{"formula": "orthorhombic TiTaIrCo5", "sg": "Pmm2", "xc": "PET-OMat-S (machine-learned potential)", "lowest zone-center optical phonon frequency (negative if imaginary) [cm-1]": 117.3}
{"formula": "orthorhombic Cs2TlAs", "sg": "Amm2", "xc": "DFT-PBEsol", "lowest zone-center optical phonon frequency (negative if imaginary) [cm-1]": 32.07}
{"formula": "orthorhombic InAl3SbAs3", "sg": "Pmm2", "xc": "BEEF-vdW", "lowest zone-center optical phonon frequency (negative if imaginary) [cm-1]": 55.53}
{"formula": "orthorhombic Cs4Au2PAs", "sg": "Amm2", "xc": "PET-OMat-S+D3(BJ) (machine-learned potential)", "lowest zone-center optical phonon frequency (negative if imaginary) [cm-1]": 30.46}
{"formula": "tetragonal SrAgO2", "sg": "P4/mmm", "xc": "DFT-PBEsol", "lowest zone-center optical phonon frequency (negative if imaginary) [cm-1]": 94.18}
{"formula": "CdSnSeTe", "case": "2D form, -1% biaxial strain in its plane", "xc": "PET-OMat-S (machine-learned potential)", "lowest zone-center optical phonon frequency (negative if imaginary) [cm-1]": 23.82}
{"formula": "Fe2Pt2PdNi", "sg": "P4mm", "xc": "EAM (force field)", "lowest zone-center optical phonon frequency (negative if imaginary) [cm-1]": 64.18}
{"formula": "MgCd5S4Te2", "sg": "P3m1", "xc": "DFT-PBEsol", "lowest zone-center optical phonon frequency (negative if imaginary) [cm-1]": 17.04}
{"formula": "tetragonal Ag2CuPS4", "sg": "I-42m", "xc": "MACE-MPA-0 (machine-learned potential)", "lowest zone-center optical phonon frequency (negative if imaginary) [cm-1]": 38.11}
{"formula": "hexagonal HfMo6P4", "sg": "P-6m2", "xc": "DFT-PBEsol", "lowest zone-center optical phonon frequency (negative if imaginary) [cm-1]": 52.51}
{"formula": "tetragonal TiCrFe2Ir2Al2", "sg": "P-4m2", "xc": "SevenNet-l3i5 (machine-learned potential)", "remark": "not the ground state", "lowest zone-center optical phonon frequency (negative if imaginary) [cm-1]": 93.65}
{"formula": "orthorhombic AgInSe2", "sg": "Ama2", "xc": "MACE-MPA-0 (machine-learned potential)", "lowest zone-center optical phonon frequency (negative if imaginary) [cm-1]": 15.70}
{"formula": "orthorhombic SnGeSeTe", "sg": "Pmmm", "xc": "PET-MAD-S 1.6 (machine-learned potential)", "lowest zone-center optical phonon frequency (negative if imaginary) [cm-1]": -134.1}
{"formula": "monoclinic C8H8Br4", "sg": "P2_1/c", "case": "at 2 GPa", "xc": "HSE06+D3(BJ)", "lowest zone-center optical phonon frequency (negative if imaginary) [cm-1]": 36.57}
{"formula": "trigonal La9Ni2Sn3", "sg": "P-3m1", "xc": "PET-OMat-S (machine-learned potential)", "lowest zone-center optical phonon frequency (negative if imaginary) [cm-1]": 15.44}
{"formula": "Nb4GeC3", "sg": "P63/mmc", "xc": "PET-OMAD-S (machine-learned potential)", "lowest zone-center optical phonon frequency (negative if imaginary) [cm-1]": 57.38}
{"formula": "monoclinic KLi3H4Se4", "sg": "P2", "xc": "DFT-PBEsol", "lowest zone-center optical phonon frequency (negative if imaginary) [cm-1]": 13.85, "one-third of the trace of the high-frequency dielectric tensor": 3.537, "orientationally averaged refractive index in the long-wavelength limit": 1.881}
{"formula": "hexagonal Ti6CuTe2", "sg": "P-62m", "xc": "PET-MAD-S 1.6 (machine-learned potential)", "lowest zone-center optical phonon frequency (negative if imaginary) [cm-1]": 109.6}
{"formula": "orthorhombic MgGeO3", "sg": "Pbca", "case": "-0.75% biaxial strain in the (001) plane", "xc": "DFT-PBEsol", "lowest zone-center optical phonon frequency (negative if imaginary) [cm-1]": 55.33}
{"formula": "In4P2NSb", "sg": "Pmm2", "xc": "PET-OMat-S (machine-learned potential)", "lowest zone-center optical phonon frequency (negative if imaginary) [cm-1]": 40.22}
{"formula": "orthorhombic Co2PtAl3", "sg": "Cmmm", "xc": "MACE-MPA-0 (machine-learned potential)", "remark": "doubtful: it relaxed to a cell whose proportions differ from the given one's by over 8%", "lowest zone-center optical phonon frequency (negative if imaginary) [cm-1]": 103.3}
{"formula": "C28H24N2O4S4", "sg": "P-1", "case": "at 2 GPa", "xc": "r²SCAN+D3(BJ)", "lowest zone-center optical phonon frequency (negative if imaginary) [cm-1]": 54.38}
{"formula": "trigonal HfTe2", "sg": "P-3m1", "xc": "DFT-PBEsol", "lowest zone-center optical phonon frequency (negative if imaginary) [cm-1]": 103.3}
{"formula": "tetragonal Ti2Al2WRu3", "sg": "P4mm", "xc": "hybrid DFT (HSE06)", "lowest zone-center optical phonon frequency (negative if imaginary) [cm-1]": 87.09}
{"formula": "orthorhombic Pd8In2SnPbSb4", "sg": "Cmmm", "xc": "SevenNet-l3i5 (machine-learned potential)", "lowest zone-center optical phonon frequency (negative if imaginary) [cm-1]": -70.85}
{"formula": "Zr6PdGa", "sg": "Pm-3", "xc": "MACE-MPA-0 (machine-learned potential)", "lowest zone-center optical phonon frequency (negative if imaginary) [cm-1]": 75.50}
{"formula": "tetragonal TiV5C4", "sg": "P4/m", "xc": "SevenNet-l3i5 (machine-learned potential)", "lowest zone-center optical phonon frequency (negative if imaginary) [cm-1]": 99.31}
{"formula": "tetragonal Hg3SeTe2", "sg": "I-4m2", "case": "at 4 GPa", "xc": "PET-OMat-S (machine-learned potential)", "lowest zone-center optical phonon frequency (negative if imaginary) [cm-1]": 15.23}
{"formula": "monoclinic GaB3NPAs2", "sg": "Cm", "xc": "DFT-PBEsol", "lowest zone-center optical phonon frequency (negative if imaginary) [cm-1]": 157.3, "E_onset (α = 10 μm⁻¹) [eV]": 2.519, "reflectance R at λ = 589 nm [%]": 34.15, "n at 589 nm": 3.797, "589 nm extinction coefficient": 0.230, "n at 193 nm": 2.179}
{"formula": "WRuCoAl", "sg": "Pmmm", "xc": "DFT (LDA)", "lowest zone-center optical phonon frequency (negative if imaginary) [cm-1]": 93.58}
{"formula": "orthorhombic BaAgInGa2", "sg": "Imm2", "xc": "SevenNet-l3i5 (machine-learned potential)", "lowest zone-center optical phonon frequency (negative if imaginary) [cm-1]": 48.35}
{"formula": "CaMnAl6", "sg": "P4/mmm", "xc": "DFT (r2SCAN)", "remark": "doubtful", "lowest zone-center optical phonon frequency (negative if imaginary) [cm-1]": 112.4}